DFT results

Q: What does HSE06 give for InHgCuTe3 [P222_1, #17]?
A: The computed min. direct gap is 0.64 eV, the ρ is 6.56 g/cc and the energy above the lowest-energy combination of other phases is 3 meV atom⁻¹.

Task: estimate the r2SCAN result for Sn4As2Te [R-3m, #166].
Answer: V/N 27 Å³/atom